Simulation summary

Crystal, Case, Theory, Remark, Result
clean (110) facet of GaAs, "etch step *GaCl + Cl2(g) → *GaCl-Cl + Cl (on 1 As), where Cl is shared with Ga (Cl2 splitting its Cl-Cl bond; once the site has reacted with 1 Cl2), cell area 1.35 nm²", r2SCAN+rVV10, the molecule first splits at other atoms; the saddle covers only a later part of the step; charges from the smooth valence density, total Bader charge of the gas-derived atoms at the transition state -1.09 e
clean (10-10) facet of GaN, "etch step *NH + HCl(g) → Cl (on 1 Ga) + *NH-H (HCl splitting its H-Cl bond; once the site has reacted with 1 HCl), cell area 0.99 nm²", r2SCAN+rVV10, charges from the smooth valence density, "total Bader charge of the atoms that came from the gas (after the step, with any gaseous product gone) -0.15 e"
bare anatase TiO2(101), "reaction H2O → OH* + H* (dissociative adsorption), 1.16 nm² cell", r2SCAN+rVV10, charges from the smooth valence density, "total Bader charge of the atoms that came from the gas, at the transition state 0.04 e; Σq_Bader over the gas-derived atoms, products adsorbed 0.13 e"